At the LDA level, CdS (space group R3m) (+3% uniaxial strain along [1-100], other dimensions held) shows a directional harmonic mean hole mass ⟨1/m_h*⟩⁻¹ of 0.318 m0, an E_strain of 6.548 meV/atom and a uniaxial stress (tension positive) of 2.914 GPa. In the lab, unstrained CdS (P63mc) shows a hole mass of 0.8 m_e (density-of-states).
At the r2SCAN level, Ag2CuPO4 (space group P1) (-0.8% uniaxial strain along [001]) shows a directional harmonic mean hole mass ⟨1/m_h*⟩⁻¹ of 2.670 m0, an E_strain of 0.251 meV/atom and a uniaxial stress (tension positive) of -0.482 GPa.
At the r2SCAN+D3(BJ) level, monoclinic C₆H₇N₃O₃ (space group P2₁/c) (+1.6% biaxial strain in the (001) plane) shows a directional harmonic mean hole mass ⟨1/m_h*⟩⁻¹ of 5.450 m0, an E_strain of 0.394 meV/atom and a direction-averaged in-plane stress σ_ip (positive for tension) of 0.530 GPa.
At the AM05 level, cubic perovskite SrSnO₃ (+3% biaxial strain in the (111) plane) shows a directional harmonic mean hole mass ⟨1/m_h*⟩⁻¹ of 1.114 m0, an E_strain of 20.27 meV/atom and a direction-averaged in-plane stress σ_ip (positive for tension) of 8.010 GPa.